First-principles data

AgAl3As2Se2 (P-4m2) / rMS-RPBEl / orientationally averaged effective hole mass (harmonic average) 0.405 m_0
ordered Ga0.25Al0.625In0.125N (Pm, no. 6) / HSE06 / theoretical energy gap 3.92 eV
CeSnO4 (P4/mmm, no. 123), -3% equibiaxial strain in (001) / PBEsol / theoretical energy gap 0.88 eV
ZrTiNbN3 (P3m1, no. 156) / PBEsol+DMFT / largest lasting magnetic moment of any d shell in the paramagnetic regime 0.078 Bohr magnetons / largest instantaneous d-electron local moment 1.600 Bohr magnetons / QP mass enhancement 1.109
TiNH (F-43m), on the lattice of ZrNH / AM05 / theoretical E_g^dir 0.445 eV
CuSb2 (Pnnm, no. 58) / HSE06 / DOS within ~0.2 eV of E_F 0.396 states/eV per atom
ScRhPd2 (P4/mmm) / PBEsol+DMFT / largest lasting magnetic moment of any d shell in the paramagnetic regime 0.156 Bohr magnetons / largest instantaneous d-electron local moment 1.175 Bohr magnetons / QP mass enhancement 1.103
Ta3W2Mo (P2/m) / PBEsol (remark: without LO-TO splitting) / highest optical phonon frequency at Γ 225 cm-1
ScBrI2 (P2_1/m, no. 11) / PBEsol / E_form -1.55 eV/atom
ordered K0.5Rb1.5TlI3 (C2, no. 5) / HSE06 / theoretical energy gap 4.15 eV
Na2CuPS4 (I-4, no. 82) / HSE06 / E_form -0.78 eV/atom
Pd3Al (Pm-3m) / r2SCAN (remark: without LO-TO splitting) / highest optical phonon frequency at Γ 232 cm-1
calcium arsenide (Ca3As2) (P-3m1, no. 164) / PBEsol / Hill-averaged shear modulus G_H 15.27 GPa / VRH Young's modulus 39.69 GPa / C11 79.13 GPa / C12 35.97 GPa / C13 36.70 GPa
CsYSe2 (R3m), on the lattice of CsScSe2 / r2SCAN / theoretical energy gap 2.05 eV
HHgCl3 (P-1, no. 2) / SCAN+rVV10 / E_form -0.69 eV/atom
Cs2Ge2O3 (R-3m) / r²SCAN0 / theoretical E_g^dir 2.786 eV
TaNbAsSb (Pc) / optB88-vdW / mean atomic volume 20.0 Å^3/atom
Ga3GeCN3 (Pm, no. 6), at p = 4.5 GPa / r2SCAN / theoretical E_g^dir 2.609 eV
Rb2CdF2Br2 (I4/mmm) / r²SCAN+D3(BJ) (remark: doubtful) / orientationally averaged effective hole mass (harmonic average) 2.065 m_0
B1 zirconium carbide, -1.5% equibiaxial strain in (110) / r2SCAN / theoretical energy gap 0.00 eV
Zr2InN (P6_3/mmc, no. 194), +1.5% equibiaxial strain in (0001) / HSE06 / frequency of the lowest Γ-point optical mode (negative values denote imaginary frequencies) 66.50 cm-1
MgB2C2 (Pnnm) / LDA / theoretical energy gap 1.27 eV
LiTaIrAl (F-43m, no. 216), (001)-plane biaxial strain: +4.5%, cell clamped out of plane / PBEsol (remark: without LO-TO splitting) / highest optical phonon frequency at Γ 416 cm-1
TaAu5 (C2/m, no. 12) / PBEsol / E_form -0.01 eV/atom